Calculated properties

Formula  System  Method  Remark  Excess energy over bulk wurtzite (space group P63mc) and isolated H2O at 0 K [meV per cation]
substrate-free film of 6 cation layers cut parallel to (10-10) from a wurtzite-type ZnO crystal (P63mc)  2×1 supercell, 1 H2O adsorbed on each surface per 34 Å² cell  PBEsol on r2SCAN+rVV10 geometries  not checked against measurements  73.0